Computed values

1. a 5-atom Sn cluster on bare GaAs(110), lowest heaped or upright form: r2SCAN+rVV10 shortest Sn-Sn distance within the cluster 2.89 Å, shortest distance to a surface Ga atom 2.62 Å, net Bader charge on the cluster 1.15 e, net Hirshfeld spin moment on the cluster 0.0 μB, adhesion energy against the free cluster frozen in this shape (positive if bound) 6.51 eV